Computed values

(100)-oriented YGe3 surface (Cmcm, no. 63), 6.0 Å film by PET-OMat-S (machine-learned potential) -> γ_surf 1.05 J/m2
(001)-oriented Zr2NbCN2 surface (I4/mmm, no. 139), 13.7 Å film by TM (remark: doubtful: it includes the strain energy of another functional's geometry) -> γ_surf 1.33 J/m2
(11-20)-oriented MgCd3ZnTe5 surface (R3m, no. 160), 9.0 Å film by PET-OMat-S+D3(BJ) (machine-learned potential) -> γ_surf 0.38 J/m2
(110)-oriented rock-salt zinc(II) oxide surface, 9.1 Å film by rigid-ion Morse (force field) -> γ_surf 1.94 J/m2